Calculated properties

According to drift-diffusion with the PBEsol/HSE06 barrier, the HKMG stack (TaC gate, 2.3 nm HfO2 HK, 0.5 nm SiO2 IL, contact plane containing 3 Ru, O plane containing 3 N) has a threshold voltage (Vt) of 0.275 V.

At the PBE level, HfN on 2.6 nm HfO2 and 0.5 nm SiO2, oxygen plane with 2 C and 1 N, contact plane with 2 Ga, second plane with 3 C and 1 vacant shows a threshold voltage (Vt) of -0.0587 V, a log₁₀ of the leakage current density through the gate stack of -4.60 A/cm², an effective metal work function of 4.15 eV and a W_sep of 7.08 J/m^2.